Formula, Space group, Functional, K/μ, Speed of longitudinal sound waves [km s⁻¹], Transverse sound velocity [km s⁻¹], Mean sound velocity vm [km s⁻¹], T_Debye [K], "κph,min [W/(m·K)]"
ZnCl2, Pna21, r2SCAN+rVV10, 1.73, 3.00, 1.71, 1.90, 196, 0.43